formula, space group, system, functional, remark, min. Ta-Ta distance at max. stress (neighbors defined at zero strain) [Å], longest Ta–Ta bond length at peak stress (bonds as defined in the unstrained crystal) [Å]
Ta, Im-3m, "in tension along [110], other stresses relaxed", r2SCAN meta-GGA, past the first instability in r2SCAN, 2.7, 3.87